reaction 3 RhSi(s) + RhH(PF3)4(g) → 4/3 Rh2P(s) + 4/3 RhP2(s) + 3 SiF4(g) + 1/2 H2(g) by RPBE//rev-vdW-DF2 (remark: this method missed its lab check, putting depositions too far uphill) -> electronic contribution to the reaction energy -8.40 eV, Gibbs free energy change at 200 °C for gaseous reactants and products each at 1 bar -9.88 eV, Gibbs free energy change at 300 °C for gaseous reactants and products each at 1 bar -10.16 eV, Gibbs free energy change at 400 °C for gaseous reactants and products each at 1 bar -10.43 eV
reaction 4 CoSi(s) + [CoCl2]2(g) → 3 Co2Si(s) + SiCl4(g) by optB88-vdW//rev-vdW-DF2 (remark: this method missed its lab check, putting depositions too far uphill) -> electronic contribution to the reaction energy -3.65 eV, Gibbs free energy change at 200 °C for gaseous reactants and products each at 1 bar -3.27 eV, Gibbs free energy change at 300 °C for gaseous reactants and products each at 1 bar -3.19 eV, Gibbs free energy change at 400 °C for gaseous reactants and products each at 1 bar -3.12 eV
reaction Ru(EtCp)2(g) + 1/2 Si2H6(g) → RuSi(s) + 2 cyclo[C(CHCH3)CHCHCHCH](g) + 5/2 H2(g) by RPBE//rev-vdW-DF2 (remark: this method missed its lab check, putting depositions too far uphill) -> electronic contribution to the reaction energy 0.80 eV, Gibbs free energy change at 200 °C for gaseous reactants and products each at 1 bar -1.64 eV, Gibbs free energy change at 300 °C for gaseous reactants and products each at 1 bar -2.07 eV, Gibbs free energy change at 400 °C for gaseous reactants and products each at 1 bar -2.50 eV
the reaction Ru(PhEt)(chd)(g) + 5 CH3CH2OH(g) → Ru(s) + 5 CH3CHO(g) + 7 C2H4(g), PhEt: ethylbenzene, chd: 1,3-cyclohexadiene by optB88-vdW//rev-vdW-DF2 (remark: this method missed its lab check, putting depositions too far uphill) -> electronic contribution to the reaction energy 5.60 eV, Gibbs free energy change at 200 °C for gaseous reactants and products each at 1 bar -0.32 eV, Gibbs free energy change at 300 °C for gaseous reactants and products each at 1 bar -1.38 eV, Gibbs free energy change at 400 °C for gaseous reactants and products each at 1 bar -2.43 eV